According to scalar-relativistic r2SCAN, an isolated B⁰–Sb⁰ atom pair (lowest-energy state found, ratio of the interatomic potential to the unscreened nuclear repulsion) (remark: not checked against measurements) has a screening function of the repulsive pair potential at 1.5 Å of 0.00119, a screening function of the repulsive pair potential at 1.6 Å of 0.000271, a screening function of the repulsive pair potential at 1.8 Å of -0.000869 and a screening function of the repulsive pair potential at 2 Å of -0.00142.
At the r2SCAN meta-GGA level, tungsten on the zirconium site (WZr) in hexagonal ZrB<sub>2</sub> (P6/mmm) (Δμ<sub>i</sub> ≤ 0 and vacancy E<sub>f</sub> ≥ 0 as the only bounds on the rich limits, no limits from other compounds) (remark: not checked against measurements; may not be converged with the cell's size) shows a heat of solution of bulk tungsten at the Zr-rich limit of 2.94 eV and a heat of solution of bulk tungsten at the B-rich limit of -0.26 eV.
At the HSE06 on r2SCAN geometries level, an O atom (bonded to 1 In, 1 Ga and 2 Zn at 1.94 to 2.20 Å) in amorphous InGaZnO4 (cooled at 3 K/ps) (defect-free, quenched sample 2) (remark: such values missed their lab check; a learned potential made the glass) shows a ¹⁷O QCC (C_Q) of -1.87 MHz.
At the DFT (PBEsol) level, the band of the antisymmetric Mo-F stretch of F bonded to Mo (mixed with the wag of NH2 bonded to Si; motion of the slab's own bonds; 5 modes per cell) at the reacting site before the step N-MoF5* + N2H4 → N-MoF4(NHNH2)* + HF (earlier: MoF6 binds at N-H and loses F as HF; one surface proton had also moved) on (0001)-oriented β-Si<sub>3</sub>N<sub>4</sub> with 6.0 NH<sub>2</sub> and 6.0 NH surface species per nm² (cell area 1.5 nm²) (remark: not checked against measurements; less sure, as it couples to atoms that were held) shows a per-cell infrared absorption intensity for light polarized normal to the surface of 46 km/mol.